At the HSE06 ΔSCF on r²SCAN geometries level, an In atom (with a share of the trapped electrons; neighbours O at 2.13 and 2.19 Å; nearest metal Zn at 3.25 Å; 3.08 Å from the defect) at an O vacancy holding one H (charge -1; as H on metal; the missing O was bonded to 2 In and 1 Ga; nearest metals Ga at 1.9 Å, In at 2.0 Å, In at 3.1 Å, Zn at 3.1 Å and In at 3.8 Å) in reduced-density amorphous InGaZnO4 (ρ = 4.75 g cm⁻³) (remark: not checked against measurements; a learned potential made the glass; it may ionize in a larger cell; metals trap two of the electrons, and in HSE06 such forms are almost never as stable as charge +1; without the cell's charged background, about 0.2 eV higher per unit of positive charge) shows a XPS chemical shift ΔEb of the In 3d level relative to its mean in the defect-free film of -1.03 eV.
According to HSE06 ΔSCF on r²SCAN geometries, an In atom (neighbours O at 2.08, 2.08, 2.10, 2.12 and 2.19 Å; nearest metal Ga at 3.01 Å; 2.25 Å from the defect) at an O vacancy (charge +2; the missing O was bonded to 3 In and 1 Zn; nearest metals In at 2.3 Å, In at 2.4 Å, In at 2.4 Å, Zn at 2.7 Å and Ga at 3.6 Å) in amorphous multicomponent oxide with In, Ga and Zn cations in a mole ratio of 4:1:1 (remark: not checked against measurements; a learned potential made the glass; includes a lasting rearrangement of the glass; without the cell's charged background, about 0.2 eV higher per unit of positive charge) has a XPS chemical shift ΔEb of the In 3d level relative to its mean in the defect-free film of 0.02 eV.
According to r²SCAN ΔSCF, an In atom (neighbours O at 2.03, 2.15, 2.23 and 2.23 Å; H at 1.79 Å; nearest metal Zn at 2.87 Å; 1.79 Å from the defect) at an O vacancy holding one H (charge -1; as H on metal; the missing O was bonded to 4 In; nearest metals In at 1.9 Å, In at 2.2 Å, In at 2.3 Å, In at 2.7 Å and Zn at 2.9 Å) in amorphous In-Zn oxide (In:Zn = 1:2) (remark: not checked against measurements; a learned potential made the glass; it may ionize in a larger cell; metals trap two of the electrons, and in HSE06 such forms are almost never as stable as charge +1; without the cell's charged background, about 0.2 eV higher per unit of positive charge) has a XPS chemical shift ΔEb of the In 3d level relative to its mean in the defect-free film of -0.04 eV.
At the r²SCAN ΔSCF level, a substitutional selenium impurity at the oxygen site (Se(O)) in cubic indium oxide (charge +2, atom: In with 4 O at 2.06 to 2.14 Å and 1 Se at 2.45 Å, 2.4 Å from the defect) (remark: such values missed their lab check, which had only other elements) shows an In 3d binding energy shift with respect to the corresponding site in the pristine bulk of 1.02 eV, an In 3d core-level shift with respect to the site-averaged pristine bulk value of 1.03 eV, an initial-state term of ΔEB(In 3d) (defective minus perfect crystal, same site) of 1.27 eV and a core-hole screening component of the indium 3d XPS chemical shift vs. the same crystallographic site in the defect-free crystal of -0.25 eV.